Calculated properties

When hexagonal InC in P63/mmc, hexagonal is calculated with DFT-r2SCAN, the formation energy from the elements is 1.29 eV atom⁻¹.